Computed values

## BaMnIrO6 (space group P312)
r²SCAN+U results
rms displacement along one axis at 0 K (Ba): 0.039 Å
rms displacement along one axis at 0 K (Mn): 0.037 Å
rms displacement along one axis at 0 K (Ir): 0.028 Å
rms displacement along one axis at 0 K (O): 0.057 Å

## tin monoxide (SnO) (space group #31)
r²SCAN+rVV10 results
rms displacement along one axis at 0 K (Sn): 0.041 Å
rms displacement along one axis at 0 K (O): 0.062 Å

## C4H8MnN2O6 (space group C2/c)
r²SCAN+U+rVV10 results
rms displacement along one axis at 0 K (N): 0.084 Å
rms displacement along one axis at 0 K (H): 0.151 Å
rms displacement along one axis at 0 K (Mn): 0.050 Å
rms displacement along one axis at 0 K (C): 0.073 Å
rms displacement along one axis at 0 K (O): 0.076 Å

## Ta5Ni4P4 (space group I4/m)
DFT-r2SCAN results
rms displacement along one axis at 0 K (Ta): 0.027 Å
rms displacement along one axis at 0 K (Ni): 0.040 Å
rms displacement along one axis at 0 K (P): 0.041 Å

## chalcopyrite copper gallium telluride (space group #122)
r²SCAN+rVV10 results
rms displacement along one axis at 0 K (Cu): 0.051 Å
rms displacement along one axis at 0 K (Ga): 0.045 Å
rms displacement along one axis at 0 K (Te): 0.038 Å

## Ba$_3$Sc$_2$O$_5$Te (space group #123)
DFT-r2SCAN results
rms displacement along one axis at 0 K (Ba): 0.038 Å
rms displacement along one axis at 0 K (Sc): 0.040 Å
rms displacement along one axis at 0 K (O): 0.062 Å
rms displacement along one axis at 0 K (Te): 0.040 Å

## Cs$_3$Mo$_2$O$_7$Br (space group #194)
DFT-r2SCAN results
rms displacement along one axis at 0 K (Cs): 0.049 Å
rms displacement along one axis at 0 K (Mo): 0.042 Å
rms displacement along one axis at 0 K (O): 0.075 Å
rms displacement along one axis at 0 K (Br): 0.061 Å

## NbPtGa (space group #216)
DFT-r2SCAN results
rms displacement along one axis at 0 K (Nb): 0.032 Å
rms displacement along one axis at 0 K (Pt): 0.027 Å
rms displacement along one axis at 0 K (Ga): 0.039 Å

## RbAuI$_3$ (space group #12)
r²SCAN+rVV10 results
rms displacement along one axis at 0 K (Rb): 0.067 Å
rms displacement along one axis at 0 K (Au): 0.042 Å
rms displacement along one axis at 0 K (I): 0.053 Å

## FeSeS (space group #14)
DFT-r2SCAN results
rms displacement along one axis at 0 K (Fe): 0.035 Å
rms displacement along one axis at 0 K (Se): 0.034 Å
rms displacement along one axis at 0 K (S): 0.042 Å

## La$_2$OSeF$_2$ (space group #166)
DFT-r2SCAN results
rms displacement along one axis at 0 K (La): 0.033 Å
rms displacement along one axis at 0 K (O): 0.061 Å
rms displacement along one axis at 0 K (Se): 0.042 Å
rms displacement along one axis at 0 K (F): 0.063 Å

## Mn$_4$Nb$_2$O$_9$ (space group #165)
r²SCAN+U results
rms displacement along one axis at 0 K (Mn): 0.045 Å
rms displacement along one axis at 0 K (Nb): 0.034 Å
rms displacement along one axis at 0 K (O): 0.057 Å

## YZnAsO (space group P4/nmm)
DFT-r2SCAN results
rms displacement along one axis at 0 K (Y): 0.038 Å
rms displacement along one axis at 0 K (Zn): 0.048 Å
rms displacement along one axis at 0 K (As): 0.043 Å
rms displacement along one axis at 0 K (O): 0.054 Å

## Sr$_3$CaCoO$_6$ (space group #167)
r²SCAN+U results
rms displacement along one axis at 0 K (Sr): 0.038 Å
rms displacement along one axis at 0 K (Ca): 0.043 Å
rms displacement along one axis at 0 K (Co): 0.034 Å
rms displacement along one axis at 0 K (O): 0.056 Å

## KYTe$_2$ (space group #166)
r²SCAN+rVV10 results
rms displacement along one axis at 0 K (K): 0.064 Å
rms displacement along one axis at 0 K (Y): 0.043 Å
rms displacement along one axis at 0 K (Te): 0.040 Å

## CaMg2Au (space group Cmcm)
DFT-r2SCAN results
rms displacement along one axis at 0 K (Ca): 0.057 Å
rms displacement along one axis at 0 K (Mg): 0.062 Å
rms displacement along one axis at 0 K (Au): 0.037 Å

## La$_2$CoCrO$_6$ (space group #14)
r²SCAN+U results
rms displacement along one axis at 0 K (La): 0.032 Å
rms displacement along one axis at 0 K (Co): 0.033 Å
rms displacement along one axis at 0 K (Cr): 0.035 Å
rms displacement along one axis at 0 K (O): 0.056 Å

## MgB$_9$N (space group #166)
DFT-r2SCAN results
rms displacement along one axis at 0 K (Mg): 0.062 Å
rms displacement along one axis at 0 K (B): 0.050 Å
rms displacement along one axis at 0 K (N): 0.045 Å

## Nb$_3$Te$_2$ (space group #139)
r²SCAN+rVV10 results
rms displacement along one axis at 0 K (Nb): 0.036 Å
rms displacement along one axis at 0 K (Te): 0.036 Å

## CaS$_3$O$_{10}$ (space group #14)
DFT-r2SCAN results
rms displacement along one axis at 0 K (Ca): 0.052 Å
rms displacement along one axis at 0 K (S): 0.046 Å
rms displacement along one axis at 0 K (O): 0.069 Å

## Sr$_2$HoRuO$_6$ (space group #14)
DFT-r2SCAN results
rms displacement along one axis at 0 K (Sr): 0.042 Å
rms displacement along one axis at 0 K (Ho): 0.029 Å
rms displacement along one axis at 0 K (Ru): 0.029 Å
rms displacement along one axis at 0 K (O): 0.059 Å

## Y(SeO$_3$)F (space group #14)
DFT-r2SCAN results
rms displacement along one axis at 0 K (Y): 0.036 Å
rms displacement along one axis at 0 K (Se): 0.037 Å
rms displacement along one axis at 0 K (O): 0.061 Å
rms displacement along one axis at 0 K (F): 0.063 Å

## LiInGeO$_4$ (space group #62)
DFT-r2SCAN results
rms displacement along one axis at 0 K (Li): 0.097 Å
rms displacement along one axis at 0 K (In): 0.033 Å
rms displacement along one axis at 0 K (Ge): 0.036 Å
rms displacement along one axis at 0 K (O): 0.057 Å

## Sc6WO12 (space group R-3)
DFT-r2SCAN results
rms displacement along one axis at 0 K (Sc): 0.042 Å
rms displacement along one axis at 0 K (W): 0.026 Å
rms displacement along one axis at 0 K (O): 0.055 Å